PBEsol on r2SCAN geometries predicts that the coherent twin interface on the (111) plane in Si (silicon) (space group #227) (hole concentration 10×10²⁰ cm⁻³) (remark: not checked against measurements) has a fault energy per unit area of 4.2 mJ/m².
HSE06-D3(BJ)//r2SCAN+rVV10 gives the etch step (*O)2Si(OH)2 + HF(g) → (*O)SiF(OH)2 + *OH (HF breaking the Si-O back bond) on SiO2(0001) (α-quartz) with a surface hydroxyl density of 9.7 nm⁻² in the form of geminal silanols (A = 1.44 nm² per surface cell) (remark: not checked against measurements) an E_ads of the reactant prior to reaction (more negative = stronger binding) of -0.55 eV, a reaction energy ΔEr from the isolated reactants to the product of 0.12 eV and a reaction energy from the separated reactants to the product, at the best site found of -0.12 eV.
HSE06 gives interstitial N next to interstitial O in 4H-SiC (space group P63mc) (4H polytype, charge 0, spin 1/2, about Cs symmetry, nucleus: Si with 1 O at 1.81 Å, 1 N at 1.83 Å and 3 C at 1.88 to 1.92 Å, 1.83 Å from the atom with the most spin) (remark: this charge is never the stable one) a site spin magnetisation (Voronoi-cell integration) of 0.001 electrons, a spin-up minus spin-down s occupation in the atom's PAW sphere of -0.002 electrons, an integrated p spin density inside the atomic PAW sphere of -0.007 electrons and an atomic d spin population ρd (PAW sphere) of 0.007 electrons.
r2SCAN ΔSCF on r2SCAN+rVV10 geometries gives an N atom (in C6H23HfN6Ti; bonded to 2 C and Ti; one of 3 alike) of the adsorbed product of the step Hf-N-H* + Ti(NMe2)4 → Hf-N-Ti(NMe2)3* + HNMe2 (earlier: HfCl4 binds at N-H and loses Cl as HCl, then NH3 replaces the grafted group's Cl with NH2, releasing HCl (three times)) on (0001)-oriented β-Si3N4 with surface concentrations of 6.0 × 10¹⁴ NH2/cm² and 6.0 × 10¹⁴ NH/cm² (adsorption density 0.67 nm⁻²) (remark: its lab check passed, but had no case like this; the product may have lower forms) a N 1s core ionization energy (relative to the vacuum level of the surface with no adsorbate, calibrated using one experimental peak) of 400.98 eV, a ΔEB(N 1s) relative to the substrate line of 0.56 eV, a N 1s core-level shift excluding final-state screening, relative to the same line of the substrate of 0.36 eV and a final-state relaxation term in BE(N 1s) − BE(substrate N 1s) of 0.20 eV.
PBEsol on r2SCAN geometries gives the coherent twin interface on the (111) plane in BAs (boron arsenide) (space group #216) (rotational twin, 2% biaxial compressive strain in-plane) (remark: not checked against measurements) a fault energy per unit area of -23.7 mJ/m².
r²SCAN predicts that Li on Ta's site in amorphous TaN (mean over sites) (remark: not checked against measurements; a learned potential made the glass; some hops differ from the host atom's; only 2 sites gave a value; sites were chosen for an easy hop of the host's atom) has an energy gained on bringing a Ta vacancy from far away to a neighbouring site of 0.09 eV and a vacancy-hop activation energy relative to Ta self-diffusion (migration barrier difference minus binding energy) of -1.91 eV.
PBEsol ΔSCF on r2SCAN+rVV10 geometries gives a C atom (bonded to 3 H and Si; one of 3 alike) of intact adsorbed SiMe3F on bare (0001)-oriented ruthenium surface (adsorption density 0.99 nm⁻²) (remark: its lab check passed, but had no case like this; at best metastable, as a reacted form is lower) a C 1s binding energy (referenced to the Fermi level, calibrated to one measured line) of 283.98 eV.
r2SCAN+rVV10//rev-vdW-DF2 gives the decomposition of surface-bound Al(C2H5)Br to surface-bound AlBr and C2H5 on aluminum-terminated Al3Ta(110) (remark: this method puts whole depositions too far uphill; the surface itself rearranges) a reaction energy with each species adsorbed separately of 0.79 eV.
r2SCAN+rVV10 on r2SCAN geometries gives In interstitial in a-Si3N4 (EF = (E_VBM + E_CBM)/2) (remark: not checked against measurements; a learned potential made the glass; the guest binds to a flaw of the glass in some cells) a most stable charge state of 1 e.
r2SCAN + Landauer transport gives the asymmetric 46.4° grain boundary (12 -11 5)/(16 -3 -5) (Σ29) in bcc W (remark: this method missed its lab check) a resistance–area product (RA) of 1.55 fΩ m², a ⟨R⟩ for electrons impinging from the (12 -11 5) grain of 55.5 %, a ⟨R⟩ for electrons impinging from the (16 -3 -5) grain of 57.5 % and a Landauer G/A of 0.3656 ×10¹⁵ S/m².
HSE06-D3(BJ)//r2SCAN+rVV10 with a ωB97M-V cluster correction gives the reaction Ge2H6(g) → GeH3* + GeH3* (dissociative adsorption) at the two atoms of one dimer (bare Si and bare Si) on H-precovered Si0.25Ge0.75(001)-(2×1), reaction site excepted (lateral cell area of 2.51 nm²) (remark: r2SCAN+rVV10 missed its lab check on barriers; a lower path may exist; one random arrangement of the alloy) a barrier height referenced to the adsorbed state of 0.87 eV, an apparent barrier referenced to separated reactants of 0.22 eV and an energetic span of the reaction path (largest rise from any state to a later one) of 0.87 eV.
HSE06 on r2SCAN geometries predicts that a Zn atom (bonded to 4 O; 3.01 Å from the defect) at interstitial H (charge +1; as a hydroxyl; nearest metals Zn at 2.5 Å, In at 2.6 Å, In at 2.6 Å, Zn at 2.6 Å and Zn at 2.9 Å) in amorphous In-Zn oxide (In:Zn = 1:1) (remark: such values missed their lab check; a learned potential made the glass; includes a lasting rearrangement of the glass) has a ⁶⁷Zn C_Q of 32.6 MHz.
rev-vdW-DF2 gives AlH2(EtCp) adsorbed on Al/Co-terminated CoAl(110) (remark: some starts fell apart, so it may be short-lived) a d(Al_ads–Co_surf), shortest of 2.40 Å, a shortest bond from adsorbate Al to surface Al of 2.56 Å, a d(C_ads–Co_surf), shortest of 2.06 Å, a d(C_ads–Al_surf), shortest of 2.24 Å, a d(H_ads–Co_surf), shortest of 1.54 Å and a longest C-C bond length in the adsorbate of 1.53 Å.
HSE06-D3(BJ)//r2SCAN+rVV10 predicts that the reaction O-H* + Ru(chd)(CO)3 → O-Ru(CO)3(chd·H)* (Ru(chd)(CO)3 = tricarbonyl(1,3-cyclohexadiene)ruthenium) on amorphous HfO2 with 6.7 OH/nm² (slab cell with a surface area of 1.19 nm²) (remark: r2SCAN+rVV10 missed its lab check on barriers; a lower path may exist; one patch of a glass that a learned potential made) has a surface reaction barrier starting from the adsorbed state of 2.43 eV and a transition-state energy referenced to the reactants at infinite separation of 1.17 eV.
RPBE//rev-vdW-DF2 gives CCCCC(ads) on Al3Ti(110) with Al termination (remark: the same calculation in rev-vdW-DF2 missed its lab check) a formation energy relative to CH4(g) and H2(g) of 10.02 eV.
PBEsol gives Ba-site-substituted BaZrO3 in the perovskite structure (6 Ca per 8 f.u.) (stress-free crystal modeled by one SQS with P42mc symmetry, pseudocubic lattice constants a ≤ b ≤ c) (remark: not checked against measurements) a unit cell parameter a of 4.043 Å, a lattice parameter b of 4.050 Å, a cell parameter along the c axis of 4.050 Å and a formula-unit volume of 66.31 Å3.
HSE06 predicts that an O vacancy (charge +1; the missing O was bonded to 2 In and 1 Zn; nearest metals In at 2.1 Å, In at 2.3 Å, Zn at 2.3 Å, In at 3.0 Å and In at 3.2 Å) in amorphous InGaZnO_x (In/Ga/Zn molar ratio 2/1/3) (remark: not checked against measurements; a learned potential made the glass) has an energy with respect to the mean of the two adjacent charge states (positive means this state is never stable) of 0.19 eV.
r²SCAN predicts that an O vacancy near the interface of amorphous HfO2 on amorphous InGaZnO4 (2.8 Å into the amorphous InGaZnO4 from interface 2, at a site bonded to 1 Ga + 2 In + 1 Zn) (remark: one site in one model; shallow levels aren't counted; the defect moves or rebonds away from this site; a lower structure may be missing) has a stable defect charge from VBM to CBM of amorphous InGaZnO4 of 2 e.
HSE06 predicts that the polar Pca2₁ phase of ZrO2 with 12.5 cat.% Nb and N on 6.25% of anion sites (σ = 0, single SQS configuration, Zr28Nb4O60N4) (remark: not checked against measurements) has a tr(ε∞)/3 of 5.06.
r2SCAN ΔSCF on r2SCAN+rVV10 geometries predicts that an O atom (bonded to H and C, and to Ti of the surface) of intact adsorbed EtOH on pristine (001) facet of C54-type TiSi2 (adsorption density 0.64 nm⁻²) (remark: its lab check passed, but had no case like this; the thin slab distorts; the surface is metastable, as it has a lower form) has an O 1s binding energy (referenced to the Fermi level, calibrated to one measured line) of 534.17 eV.
r2SCAN on r2SCAN+rVV10 geometries gives one HF molecule in amorphous hydrogenated silicon nitride (SiN:H) with 20 atomic percent hydrogen (simulation cell Si44N62H26) (lowest-energy solute site in one amorphous cell, centred 2.15 Å from the nearest atom of the solute-free host, minimum solute–host separation r(H–N) = 1.58 Å) (remark: not checked against measurements; the glass is a bond-switching model; for the intact gas, which may also react with the glass) a solution energy E_sol (gas-phase reference, negative = bound) of -0.78 eV.
RPBE-D3//r2SCAN+rVV10 predicts that HfBr4 on H-terminated Si0.5Ge0.5(100)-(2×1), with one H per dimer atom (associative (non-dissociative) adsorption at 0.82 nm⁻²) (remark: not checked against measurements; one random arrangement of the alloy) has an Ead (negative values indicate attraction to the surface) of -0.56 eV.
r2SCAN-D4//ωB97X-D3(BJ) predicts that the gas-phase dissociative electron attachment e⁻ + Ta(tBu)Cl4 → Ta(tBu)Cl3 + Cl⁻ (remark: not checked against measurements) has a thermochemical reaction threshold ΔE(0 K) of 0.28 eV.
scalar-relativistic ωB97M-V predicts that the isolated neutral C–Sb diatomic system (lowest-energy electronic solution found, vs. two non-interacting atoms) (remark: not checked against measurements; the basis may hold a barely bound electron too tightly) has an interaction energy at a separation of 0.15 Å of 10050.6 eV.
r2SCAN+rVV10 predicts that wurtzite GaN with Mg on 16.7% of the cation sites and Ta on 8.33% of the cation sites (stress-free, one quasi-random Ga36Mg8Ta4N48 cell) has an effective coordination number of N of 3.9 and a mean interatomic distance from N to its bonded neighbors of 1.964 Å.
r²SCAN predicts that an O atom (bonded to 3 In and 1 Ga; 3.62 Å from the defect) at an O vacancy (charge +2; the missing O was bonded to 1 In, 1 Ga and 2 Zn; nearest metals In at 2.2 Å, Ga at 2.4 Å, Zn at 2.4 Å, Zn at 2.5 Å and In at 3.6 Å) in amorphous InGaZnO4 (cooled at 270 K/ps) (remark: not checked against measurements; a learned potential made the glass; without the cell's charged background, about 0.2 eV higher per unit of positive charge; with the core hole its sign may differ) has an initial-state O 1s core-level shift (CLS) from the mean O binding energy in the defect-free film of 0.12 eV and an O 1s binding energy shift in the initial-state approximation, relative to the same atom without the defect of -0.09 eV.
r2SCAN-D4//ωB97X-D3(BJ) predicts that the gas-phase DEA channel SiF2(OSiH3) + e⁻ → SiF2⁻ + SiH3O (remark: not checked against measurements) has a thermochemical reaction threshold ΔE(0 K) of 3.27 eV.
ωB97X-D3(BJ) gives gaseous Te(SiH3)Cl⁻ (doublet, anion of: chloro(silyl)tellurium) a net Hirshfeld charge on the Te atom of -0.29 e, a q_Hirshfeld(SiH3) of -0.20 e, a net Hirshfeld charge on the Cl atom of -0.52 e, a Te Hirshfeld spin population of 0.71, a Hirshfeld ρ_spin(SiH₃) of 0.04 and a Cl Hirshfeld spin population of 0.25.
r2SCAN+rVV10 gives the reaction C5H7O2* + H2O → Hacac + OH* at a full inhibitor layer of acetylacetone (enol) (bound by Hacac + OH* → C5H7O2* + H2O; 2.8 per nm²) on wurtzite CoO(0001) with 5.7 bridging OH per nm² (a model of native cobalt oxide) (slab cell with a surface area of 1.40 nm²) (remark: the saddle may be that of another motion) a zero-point energy correction to the transition-state energy relative to the separated reactants of 0.09 eV.
r²SCAN predicts that cubic Laves phase Al2Lu (space group #227) (remark: not checked against measurements) has a ρ₀λ product (constant mean free path approximation) of 14.1 ×10⁻¹⁶ Ω m².
r2SCAN+rVV10 gives the reaction Si-O + NH3 → Si-NH2 + H-O of one molecule with one Si-O bond in non-crystalline silicon oxycarbide containing 9 atom % C but no H (simulation cell Si42C10O64) (precursor state, intact molecule beside a representative 1.61 Å bond in a 122° Si–O–Si bridge, target Si bound to 4 O, departing O to 2 Si) (remark: the glass is a bond-switching model) a d(Si–O) between the attacked and leaving atoms of 1.66 Å, a distance between the attacked Si and the N of the molecule of 1.90 Å, a N(molecule)–H(transferred) distance of 1.03 Å and a distance of the transferred hydrogen atom from the leaving oxygen atom of 2.71 Å.
r2SCAN+rVV10 predicts that a β-Ga2O3(001) slab in vacuum (6 cation layers, bulk space group C2/m) (lattice allowed to relax in the film plane, areas evaluated as cut, nothing adsorbed, axes of the 12.2 × 3.0 × 5.8 Å cell) (remark: not checked against measurements) has a surface energy (mean of both faces) of 1.85 J m-2, an energy relative to the bulk β (C2/m) phase of 358.1 meV per cation and a magnitude of the vacuum-level step across the film of 0.00 eV.